DFT results

We ran r2SCAN meta-GGA on the (111) surface of Hf2CoP [P21/m] (no spin) and found that its work function φ is 4.03 eV.

We ran r2SCAN meta-GGA on TmMn6Ge6 [P6/mmm] (remark: 4f moments left out) and found that its magnetization M is 0.00 μB/atom.

When the (011) surface of CY3 [Immm, No. 71] is calculated with r2SCAN+D4, the work function φ is 2.94 eV.

We ran a learned potential (on structures that it relaxed and DFT didn't) on pyrophanite (MnTiO3) [R-3] (ion: O, by: vacancy, directions: 1) and found that its MLIP migration energy for vacancy-mediated O diffusion along the most favorable pathway is 0.83 eV.